Simulation summary

Within r2SCAN ΔSCF on r2SCAN+rVV10 geometries, a C atom (in C8H8O2Ru; bonded to H, 2 C and Ru; one of 4 alike) of the adsorbed product of the step Ru(chd)(CO)3 → Ru(chd)(CO)2* + CO (chd = 1,3-cyclohexadiene) on α-cristobalite SiO2(101) with 4.9 single silanols per nm² (coverage 0.61 per nm²) (remark: not checked against measurements; the product may have lower forms) is found to have a core-level C 1s binding-energy shift (relative to C bonded to H, 2 C and Ru in gaseous Ru(chd)(CO)3, 1.43, 1.51 and 2.22 Å from its heavy neighbours) of -0.32 eV, an initial-state part of the C 1s shift (relative to C bonded to H, 2 C and Ru in gaseous Ru(chd)(CO)3, 1.43, 1.51 and 2.22 Å from its heavy neighbours) of 0.11 eV and a final-state (screening) part of the C 1s shift (relative to C bonded to H, 2 C and Ru in gaseous Ru(chd)(CO)3, 1.43, 1.51 and 2.22 Å from its heavy neighbours) of -0.43 eV.

Within HSE06 ΔSCF on r2SCAN+rVV10 geometries, a C atom (bonded to 3 H and N; one of 8 alike) of intact adsorbed Hf(NMe2)4 on monoclinic HfO2 (-111) surface after fluorination (18.3 × 10¹⁴ F atoms/cm²) (adsorbed at a surface density of 0.76 × 10¹⁴ per cm²) (remark: not checked against measurements; the surface is metastable, as it has a lower form; a bond of the surface opens) is found to have a C 1s XPS chemical shift vs. C bonded to 3 H and one N in gaseous tetrakis(dimethylamido)hafnium of 1.53 eV.